{"compound": "NiPt2", "space_group": "Fm-3m", "method": "PBE", "bulk modulus K [GPa]": 181}
{"compound": "BGaInN3", "space_group": "Cm", "method": "PET-OMAD-S+D3(BJ) (machine-learned potential)", "bulk modulus K [GPa]": 202}
{"compound": "Ge3Hf2N8Zr", "space_group": "P1", "method": "MACE-MPA-0 (machine-learned potential)", "bulk modulus K [GPa]": 113}
{"compound": "ordered In0.75Ga0.25Sb", "space_group": "P-43m", "method": "MACE-MPA-0 (machine-learned potential)", "bulk modulus K [GPa]": 43}